Computed values

Crystal	Space group	Theory	Remark	Mixing energy relative to Sr$_2$OI$_2$ and Ba$_2$OI$_2$ in the Ibam structure [meV/atom]
Ba$_3$SrO$_2$I$_4$	No. 8	PBE+D3	doubtful: it includes the strain energy of another functional's geometry	2.408